Calculated properties

formula & symmetry & system & theory & remark & largest lasting moment of a d shell in the paramagnet [μB] & largest instantaneous moment of a d shell [μB] \\
\hline
Mn3BeSe4 & P-43m & - & PBEsol+DMFT & not the ground state & 4.811 & 4.831 \\
orthorhombic copper cobalt gallium oxide (CuCoGaO$_{4}$) & #74 & - & PBEsol+DMFT & not the ground state & 3.790 & 3.815 \\
orthorhombic iron titanium oxide (FeTi$_{2}$O$_{5}$) & #63 & (001) face, 15.0 Å thin film & PBEsol+DMFT & - & 3.836 & 3.866 \\
ZrV7C4S4 & Cmc21 & far pair & PBEsol+DMFT & - & 0.276 & 1.819 \\